{"formula": "monoclinic Ba2SiO4", "sg": "P21/m", "case": "(100)-plane biaxial strain: -2.4%", "xc": "r2SCAN50", "calculated smallest direct gap [eV]": 9.325}